Computed values

Calculations on the reaction SiH3CH3* → CH3* + SiH3* on Si-terminated tetragonal MoSi2(112) precovered with 16.9 F per nm² (1.24 nm² cell) with harmonic transition-state theory on optB88-vdW//rev-vdW-DF2 (remark: the same calculation in rev-vdW-DF2 missed its lab check on clean surfaces' barriers; the surface itself rearranges; the layer has a lower arrangement that the search missed; the layer rearranges into a higher form than its reference, and a lower one may exist; may include a further rebuilding of the surface) yield a log10 of the forward rate constant in s⁻¹ (200 °C) of -26.0, a log10 of the forward rate constant in s⁻¹ (300 °C) of -19.7 and a log10 of the forward rate constant in s⁻¹ (400 °C) of -15.2.

Calculations on the reaction Ni(tmeda)Cl2* → Ni(CH3N(CH3)CH2CHN(CH3)CH3)Cl2* + H* on Al/Ni-terminated NiAl(110) precovered with 21.9 Ni per nm² (1.64 nm² cell, tmeda: tetramethylethylenediamine) with harmonic transition-state theory on optB88-vdW//rev-vdW-DF2 (remark: the same calculation in rev-vdW-DF2 missed its lab check on clean surfaces' barriers; the program warned about an electronic state; an adsorbed state may be short-lived; the barrier may be too low, as DFT didn't follow the whole path; may be too fast, as any rise to the separated fragments isn't counted) yield a log10 of the forward rate constant in s⁻¹ (200 °C) of 0.6, a log10 of the forward rate constant in s⁻¹ (300 °C) of 2.8 and a log10 of the forward rate constant in s⁻¹ (400 °C) of 4.3.

With harmonic transition-state theory on r²SCAN+rVV10//rev-vdW-DF2, we obtain for hydrogen loss from adsorbed CH₂C(CH₂)N (CH₂C(CH₂)N* → CH₂C(CH)N* + H*) on the Ni/Si-terminated NiSi(010) slab with bulk axes b < a < c (remark: the same calculation in rev-vdW-DF2 missed its lab check on barriers; the surface itself rearranges) a log10 of the forward rate constant in s⁻¹ (200 °C) of 1.2, a log10 of the forward rate constant in s⁻¹ (300 °C) of 3.2, a log10 of the forward rate constant in s⁻¹ (400 °C) of 4.7 and a log10 of the backward rate constant in s⁻¹ (300 °C, per site at unit coverages) of 6.7.

Calculations on the elementary step acac* → CH₃C(O)CC(CH₃)O* + H* on CoSi₂(110) terminated by both Co and Si (acac: acetylacetonate) with harmonic transition-state theory on rev-vdW-DF2 (remark: this method missed its lab check on barriers) yield a log10 of the forward rate constant in s⁻¹ (200 °C) of 8.0, a log10 of the forward rate constant in s⁻¹ (300 °C) of 9.1 and a log10 of the forward rate constant in s⁻¹ (400 °C) of 9.8.

With harmonic transition-state theory on rev-vdW-DF2, we obtain for the reaction MoCp2Cl2* → Mo(cyclo[CCHCHCHCH])CpCl2* + H* on Mo(110) precovered with 24.0 B per nm² (cell cross-section 1.75 nm^2) (remark: this method missed its lab check on clean surfaces' barriers; the barrier may be too high, as the path starts above the reactants' lowest state; the search may have missed a lower arrangement of the layer; may be too fast, as any rise to the separated fragments isn't counted; further bonds break past the saddle) a log10 of the forward rate constant in s⁻¹ (200 °C) of -1.4, a log10 of the forward rate constant in s⁻¹ (300 °C) of 1.1, a log10 of the forward rate constant in s⁻¹ (400 °C) of 2.9 and a log10 of the reaction probability per collision from the gas (300 °C) of -0.4.

With harmonic transition-state theory on RPBE//rev-vdW-DF2, we obtain for the reaction Rh(acac)(cod)* → Rh(cyclo[CH2CH2CHCHCH2CHCHCH])(acac)* + H* on Rh(111) precovered with 11.4 Al per nm² (1.57 nm² cell, acac: acetylacetonate, cod: 1,5-cyclooctadiene) (remark: a bond is so stretched that an adsorbate may be little more than its pieces; the layer has a lower arrangement that the search missed; the search may have missed a lower arrangement of the layer; may be too fast, as any rise to the separated fragments isn't counted) a log10 of the forward rate constant in s⁻¹ (200 °C) of -2.5, a log10 of the forward rate constant in s⁻¹ (300 °C) of 0.2 and a log10 of the forward rate constant in s⁻¹ (400 °C) of 2.1.

Calculations on the reaction AlCl* → Al* + Cl* on the Al/Ru-terminated RuAl(110) surface with harmonic transition-state theory on rev-vdW-DF2 (remark: this method missed its lab check on barriers) yield a log10 of the forward rate constant in s⁻¹ (200 °C) of 5.6, a log10 of the forward rate constant in s⁻¹ (300 °C) of 6.8, a log10 of the forward rate constant in s⁻¹ (400 °C) of 7.6, a log10 of the backward rate constant in s⁻¹ (300 °C, per site at unit coverages) of 10.2 and a log10 of the reaction probability per collision from the gas (300 °C) of 0.0.

With harmonic transition-state theory on rev-vdW-DF2, we obtain for the reaction Si2H6* → SiH3SiH2* + H* on Si-terminated NbSi2(10-12) precovered with 13.7 Si per nm² (1.53 nm² cell) (remark: this method missed its lab check on clean surfaces' barriers; the layer has a lower arrangement that the search missed) a log10 of the forward rate constant in s⁻¹ (200 °C) of 5.7, a log10 of the forward rate constant in s⁻¹ (300 °C) of 6.7, a log10 of the forward rate constant in s⁻¹ (400 °C) of 7.4, a log10 of the backward rate constant in s⁻¹ (300 °C, per site at unit coverages) of -0.4 and a log10 of the reaction probability per collision from the gas (300 °C) of -4.7.

Calculations on the reaction Ir(CH2CHCH2)(CO)3* + O* → Ir(CH2CCH2)(CO)3* + OH* on Ir(111) precovered with 7.4 O per nm² (1.61 nm² cell) with harmonic transition-state theory on RPBE//rev-vdW-DF2 (remark: a ligand is bound by another atom than usual; an adsorbed state may be short-lived; the barrier may be far too high, as the path may not begin at the reactant's lowest pose; may be too fast, as any rise to the separated fragments isn't counted) yield a log10 of the forward rate constant in s⁻¹ (200 °C, per site at unit coverages) of -2.2, a log10 of the forward rate constant in s⁻¹ (300 °C, per site at unit coverages) of 0.6 and a log10 of the forward rate constant in s⁻¹ (400 °C, per site at unit coverages) of 2.6.

Calculations on the reaction SiH3CH3* → CH3* + SiH3* on Si-terminated NiSi2(111) precovered with 5.2 CH3 per nm² (1.15 nm² cell) with harmonic transition-state theory on rev-vdW-DF2 (remark: this method missed its lab check on clean surfaces' barriers) yield a log10 of the forward rate constant in s⁻¹ (200 °C) of -7.9, a log10 of the forward rate constant in s⁻¹ (300 °C) of -4.6, a log10 of the forward rate constant in s⁻¹ (400 °C) of -2.2, a log10 of the backward rate constant in s⁻¹ (300 °C, per site at unit coverages) of -6.5 and a log10 of the reaction probability per collision from the gas (300 °C, if the layer doesn't block it) of -17.4.

With harmonic transition-state theory on optB88-vdW//rev-vdW-DF2, we obtain for dissociation of adsorbed Ru(cyclo[C(CHCH₃)CHCHCHCHCH]) into Ru* and cyclo[C(CHCH₃)CHCHCHCHCH]* on Ru(10-11) (remark: the same calculation in rev-vdW-DF2 missed its lab check on barriers; an adsorbate's ring lies on the surface, and has nearly left its metal; close to its periodic image, so may depend on the cell's size) a log10 of the forward rate constant in s⁻¹ (200 °C) of 1.1, a log10 of the forward rate constant in s⁻¹ (300 °C) of 3.1 and a log10 of the forward rate constant in s⁻¹ (400 °C) of 4.5.

Calculations on dissociation of adsorbed Cu(cyclo[CCHCHCHCH]) into Cu* and cyclo[CCHCHCHCH]* on Cu(111) with harmonic transition-state theory on r²SCAN+rVV10//rev-vdW-DF2 (remark: the same calculation in rev-vdW-DF2 missed its lab check on barriers; an adsorbate's ring lies on the surface, and has nearly left its metal) yield a log10 of the forward rate constant in s⁻¹ (200 °C) of 5.0, a log10 of the forward rate constant in s⁻¹ (300 °C) of 6.3 and a log10 of the forward rate constant in s⁻¹ (400 °C) of 7.2.